Calculated properties

Q: What does transition-state theory on r2SCAN+rVV10 give for the reaction Hf(NMe2)4 → Hf(NMe2)3* + NMe2* (Hf(NMe2)4 = tetrakis(dimethylamido)hafnium) at a full inhibitor layer of 1-hexene (bound by BuCHCH2 → C6H11* + ½ H2; 4.4 per nm²), less one molecule per cell, on bare Ru(0001) (1.57 nm² cell, gas at 10 Pa) (remark: not checked against measurements; a structure isn't fully relaxed; from a constrained structure, not a true saddle; the inhibitors move aside, over an unknown barrier; with estimated vibrations)?
A: The log10 of the pre-exponential factor for the reaction from the adsorbed state in s⁻¹ at 250 °C is 8.6 and the log10 of the rate constant from the adsorbed state in s⁻¹ at 250 °C is -14.3.

Q: What does transition-state theory on optB88-vdW//r2SCAN+rVV10 give for the reaction Ru(PhEt)(Et-chd) → Ru(PhEt)* + Et-chd (Ru(PhEt)(Et-chd) = (1-ethyl-1,4-cyclohexadiene)(ethylbenzene)ruthenium) on non-crystalline Si₃N₄ with areal densities of 4.3 F and 4.3 NH per square nanometre (1.16 nm² cell, gas at 10 Pa) (remark: not checked against measurements; its edge-sharing tetrahedra may be unusually reactive; one patch of a glass that a learned potential made; the slab has a lower form)?
A: The log10 of the first-order rate constant for desorption of the gaseous product in s⁻¹ at 250 °C is 11.7.